First-principles data

Calculations on ordered Cd0.5Hg0.5Se0.25S0.5Te0.25 (space group Pm) (uniaxially strained by -2% along [010]) with r2SCAN meta-GGA yield an a of 7.112 Å, a length of lattice vector b of 4.256 Å, a c lattice constant of 7.569 Å, a mass per unit volume of 6.499 g/cm^3, a mean nearest-neighbour distance of 2.606 Å and a distance from tellurium to the closest atom in its first coordination shell of 2.789 Å. Calculations on HgCd2STe2 (space group Cm) with PET-OMAD-S (machine-learned potential) yield an E_form of -0.34 eV/atom. Calculations on Ti4RuPd (space group P4/mmm) with HSE03 yield a volume of 15.4 A^3/atom. With r2SCAN meta-GGA, we obtain for Y3PtNi2 (space group P4/mmm) a near-Fermi-level density of states (DOS, window half-width ≈ 0.2 eV) of 0.609 states/eV per atom. Calculations on NiAl2 (space group P21/m) with r2SCAN meta-GGA yield an electron-phonon interaction constant lambda of 0.429 and an average distance an electron travels between collisions at 300 K of 7.534 nm. With rev-vdW-DF2, we obtain for ScPS2 (space group Cm) a volume of 22.9 A^3/atom. Calculations on Cd3HgSb4As2P2 (space group Cm) with LDA (VWN) (remark: doubtful: it includes the strain energy of another functional's geometry) yield a mixing energy relative to Cd3HgSb4As4 and Cd3HgSb4P4 in the R3m structure of 4.073 meV/atom. Calculations on ordered Hg0.25Zn0.75S0.75Te0.25 (space group P3m1) with DFT-LDA yield a volume of 22.2 A^3/atom. With r2SCAN meta-GGA, we obtain for RbZnP (space group P63/mmc) a harmonic mean of the directional hole effective masses of 0.216 mₑ. With DFT-LDA, we obtain for Sn4ZrS4Se6 (space group P3m1) a calculated Eg^dir of 0.903 eV. Calculations on YNiCdSi2 (space group I-4m2) (fixed YNiZnSi2 cell) with mBEEF yield a near-Fermi-level density of states (DOS, window half-width ≈ 0.2 eV) of 0.214 states/eV per atom. With N12, we obtain for K3TaSe3S (space group Cm) a volume of 32.6 A^3/atom. Calculations on Zr4ZnSiC2 (space group P-6m2) with SevenNet-0 (machine-learned potential) yield a lowest zone-centre optic mode frequency (negative when imaginary) of 61.56 1/cm. With r2SCAN+D3(BJ)-ATM, we obtain for ZrGeO4 (space group I41/a) a mean clamped-ion dielectric constant of 4.530, a long-wavelength index of refraction (isotropic average) of 2.128 and a birefringence (ne − no) of -0.058. With r2SCAN meta-GGA, we obtain for IrPdCuGa (space group F-43m) (2.5 GPa) an a of 5.971 Å, a mass per unit volume of 13.47 g/cm^3, a mean nearest-neighbour distance of 2.586 Å, a distance from gallium to the closest atom in its first coordination shell of 2.586 Å, a maximum first-shell bond length around gallium of 2.586 Å and a relative volume variation of -1.129 %. With SG4, we obtain for ordered Zn0.5Cd0.5Se0.75Te0.25 (space group Pm) a bulk elastic modulus of 52 GPa.